r²SCAN gives RhMoZrHf (F-43m) a N(E) within ~0.2 eV of EF of 0.775 states/eV per atom, an average Fermi velocity of 4.162 10⁵ m/s, a direction-averaged ωp of 5.332 eV and a directionally averaged resistivity–mean free path product of 10.53 10⁻¹⁶ Ω m². r2SCAN+SOC predicts that TaScP2 (R-3m) has a N(E) within ~0.2 eV of EF of 0.351 states/eV per atom and an average Fermi velocity of 5.406 10⁵ m/s. PBEsol gives AgCuPS4 (I-4) (-4.5% biaxial strain in the (001) plane, other dimensions held) a N(E) within ~0.2 eV of EF of 0.744 states/eV per atom, a strain energy per atom of 24.07 meV/atom and an average of the two in-plane principal stresses (tension taken as positive) of -4.212 GPa. AM05 predicts that NiSi2P3 (Imm2) has a N(E) within ~0.2 eV of EF of 0.237 states/eV per atom. r²SCAN gives LaAu (Cmcm) (on the lattice of LaNi) a N(E) within ~0.2 eV of EF of 0.626 states/eV per atom, an average Fermi velocity of 5.012 10⁵ m/s, a direction-averaged ωp of 4.746 eV and a directionally averaged resistivity–mean free path product of 13.96 10⁻¹⁶ Ω m². OFR2 gives GaIn2NSb2 (P3m1) (-1.5% biaxial strain in the (11-20) plane) a N(E) within ~0.2 eV of EF of 0.194 states/eV per atom. optPBE-vdW predicts that ordered Ti0.75Zr0.25Ru (Pmmm) has a N(E) within ~0.2 eV of EF of 0.299 states/eV per atom. LDA gives ordered Sn0.125Ge0.625Si0.25 (Cmm2) (+1.5% biaxial strain in the (001) plane) a N(E) within ~0.2 eV of EF of 0.037 states/eV per atom, a strain energy per atom of 3.953 meV/atom and an average of the two in-plane principal stresses (tension taken as positive) of 1.788 GPa. LAK gives delafossite CoPdO2 (R-3m) a N(E) within ~0.2 eV of EF of 0.124 states/eV per atom. LDA predicts that AgCoHf4 (P4/mmm) has a N(E) within ~0.2 eV of EF of 0.644 states/eV per atom and a highest spin moment of any atom of 0.000 μ_B. optB86b-vdW predicts that ZnZr2Mg2 (I4/mmm) has a N(E) within ~0.2 eV of EF of 0.711 states/eV per atom. PBEsol gives NiCo3Rh2Ti2 (Fmmm) (+1.2% uniaxial strain along [001]) a N(E) within ~0.2 eV of EF of 1.136 states/eV per atom, a strain energy per atom of 1.332 meV/atom and a longitudinal stress in uniaxial tension (+) or compression (−) of 2.761 GPa. LDA predicts that orthorhombic NiSi (Pnma) has a N(E) within ~0.2 eV of EF of 0.272 states/eV per atom. PBEsol gives Mo2Ta2CN (Imm2) a N(E) within ~0.2 eV of EF of 0.457 states/eV per atom, a Voigt–Reuss–Hill shear modulus of 160.2 GPa, a Young's modulus E in the Hill approximation of 404.7 GPa, a direction-averaged ωp of 4.241 eV, a directionally averaged resistivity–mean free path product of 12.13 10⁻¹⁶ Ω m² and a νH of 0.264. SCAN gives CuO (P42/mmc) (+1.2% uniaxial strain along [001]) a N(E) within ~0.2 eV of EF of 0.541 states/eV per atom and an average Fermi velocity of 3.063 10⁵ m/s. TM gives NiAg2GeS4 (I-4) a N(E) within ~0.2 eV of EF of 0.468 states/eV per atom, a spin polarisation in the vicinity of the Fermi level of -90.91 % and a highest spin moment of any atom of 1.158 μ_B.